At the r²SCAN level, GaRh2Fe2 [R-3m] shows a volume of 13.2 Å^3/atom.